{"formula": "MgCd3Te4", "sg": "P-43m", "xc": "r2SCAN+rVV10", "elastic constant (C11) [GPa]": 52.1, "elastic constant (C12) [GPa]": 36.4, "elastic constant (C44) [GPa]": 19.0}
{"formula": "Be2SnAs3", "sg": "Cc", "xc": "r²SCAN", "formation energy [eV per atom]": -0.15}
{"formula": "C14H10ClN3Pt", "sg": "C2/c", "xc": "r2SCAN+rVV10", "mean electron effective mass [electron masses]": 4.70}
{"formula": "La2CoAgC", "sg": "P4/mmm", "xc": "r²SCAN", "reflectance (450 nm) [%]": 46, "reflectance (550 nm) [%]": 55, "reflectance (633 nm) [%]": 51, "reflectance (650 nm) [%]": 51}
{"formula": "FeV2O6", "sg": "P2_1/c", "xc": "HSE", "calculated least direct gap [eV]": 2.27}
{"formula": "TbCoH4", "sg": "Cmcm", "xc": "r²SCAN", "remark": "4f levels left out", "energy above hull [meV/atom]": 0.0, "density [g/cm³]": 7.44, "net moment without 4f moments [μB per formula unit]": 0.00}
{"formula": "Cu3TcBr2F6", "sg": "C2/m", "xc": "r²SCAN", "volume [Å³ per atom]": 17.9}
{"formula": "LiGaI3", "sg": "P2_1/m", "xc": "r2SCAN+rVV10", "energy above hull [meV/atom]": 0.0, "cohesive energy [eV/atom]": 2.68, "density [g/cm³]": 4.52, "formation energy with spin-orbit coupling [eV/atom]": -0.866}
{"formula": "MoO2ICl", "sg": "Cc", "xc": "r2SCAN+rVV10", "electron mass within layers [m_e]": 0.51, "electron density of states mass [m_e]": 2.9, "effective density of conduction states at 300 K [per cm³]": 1.2e+20, "distance to the next conduction band [eV]": 0.16, "hole mass [m_e]": 2.1, "hole mass within layers [m_e]": 2.6}
{"formula": "YZr5", "sg": "Cm", "xc": "r²SCAN", "mean Bader charge (Y) [e]": 0.98, "mean Bader charge (Zr) [e]": -0.20}
{"formula": "C12H22B12Cl12N4", "sg": "P-1", "xc": "r2SCAN+rVV10", "electron mass (at 18° from c) [m_e]": 0.89, "electron mass (at 18° from [1−10]) [m_e]": 1.1, "electron mass (at 17° from [111]) [m_e]": 1.5}
{"formula": "Rb3VTe2S2", "sg": "Fmm2", "xc": "r2SCAN+rVV10", "mean electron effective mass [electron masses]": 1.30}
{"formula": "WNi5Zn4", "sg": "P4/mmm", "xc": "r²SCAN", "elastic constant (C11) [GPa]": 314, "elastic constant (C12) [GPa]": 105, "elastic constant (C13) [GPa]": 160, "elastic constant (C33) [GPa]": 224, "elastic constant (C44) [GPa]": 131, "elastic constant (C66) [GPa]": 67.3}
{"formula": "Fe2B2O5", "sg": "P1", "xc": "r2SCAN+U", "mean Bader basin volume (Fe) [Å³]": 10.6, "mean Bader basin volume (B) [Å³]": 1.5, "mean Bader basin volume (O) [Å³]": 14.1}
{"formula": "ZrPd5Au6", "sg": "Cmmm", "xc": "r²SCAN", "colour CIELAB (L*)": 80, "colour CIELAB (a*)": 1, "colour CIELAB (b*)": 0.00, "colour CIELAB (C*)": 1}
{"formula": "YZr3Zn4", "sg": "R-3m", "xc": "r²SCAN", "mean interband ε2 from 800 to 2500 nm": 28}